DFT results

RPBE//rev-vdW-DF2 predicts that atomic H adsorbed on Si-terminated C54-TiSi2(111) precovered with 13.9 H per nm² (1.36 nm² cell) (remark: the same calculation in rev-vdW-DF2 missed its lab check on clean surfaces; the surface itself rearranges; may include a further rebuilding of the surface) has a formation energy referenced to gas-phase H2 of 0.02 eV and an adsorption energy relative to that on the clean surface (positive = destabilized) of 0.15 eV. HSE06 predicts that O interstitial adjacent to the Ga-terminated GaAs(001)/Al2O3 interface (0.5 Å into the GaAs from interface 2, the lower cation-terminated (001) face of GaAs against Al2O3, bonded to 1 As + 1 Ga at charge 0, bonded to 1 Al + 2 Ga at charge -2, Fermi level at the VBM of GaAs, against O2 molecules) (remark: one site in one model; its depth differs with its charge; not checked against measurements) has a ΔH_f (q = -1) of 0.56 eV and a ΔH_f (q = -2) of 0.88 eV. optB88-vdW//rev-vdW-DF2 predicts that atomic N on the mixed Si/Ti-terminated Ti5Si3(0001) surface (remark: the same calculation in rev-vdW-DF2 missed its lab check; the program warned about an electronic state; an adsorbed atom has sunk below the surface) has a formation energy referenced to gas-phase NH3 and H2 of -3.57 eV. RPBE//rev-vdW-DF2 predicts that C/NbSi2(10-12) (adatom, Si-terminated surface, preadsorbed O at 11.7 nm⁻²) (supercell area of 1.53 nm²) (remark: the same calculation in rev-vdW-DF2 missed its lab check on clean surfaces; the surface itself rearranges; the layer has a lower arrangement that the search missed; may include a further rebuilding of the surface) has a formation energy referenced to gas-phase CH4 and H2 of 2.34 eV and an adsorption energy relative to that on the clean surface (positive = destabilized) of 0.18 eV. rev-vdW-DF2 predicts that NH2NH adsorbed on Ru(10-15) precovered with 2.4 Me-amd per nm² (1.69 nm² cell, Me-amd: N,N'-dimethylacetamidinate) (remark: this method missed its lab check on clean surfaces) has a formation energy referenced to gas-phase NH3 and H2 of 0.71 eV. RPBE//rev-vdW-DF2 gives SiH2I adsorbed on Ni-terminated δ-Ni2Si(100) (axes b < a < c) precovered with 5.7 CO per nm² (1.05 nm² cell) (remark: the same calculation in rev-vdW-DF2 missed its lab check on clean surfaces; the layer rearranges into a higher form than its reference, and a lower one may exist) a formation energy E_f with respect to gaseous SiH4, HI and H2 of -1.13 eV. r2SCAN+rVV10//rev-vdW-DF2 predicts that C2 adsorbed on Al/Cu-terminated θ-CuAl2(101) (remark: the same calculation in rev-vdW-DF2 missed its lab check; the surface itself rearranges) has a formation energy referenced to gas-phase CH4 and H2 of 4.49 eV. HISS predicts that V_Si near the polar-face nitrided SiO2–4H-SiC interface (5.8 Å into the 4H-SiC from interface 1, the Si face, (0001), of 4H-SiC against nitrided SiO2, at a site bonded to 4 C, Fermi level at the VBM of 4H-SiC, against Si) (remark: one site in one model; the defect moves or rebonds away from this site; includes a wider rearrangement of the stack; not checked against measurements) has a ΔH_f (q = +1) of 4.92 eV.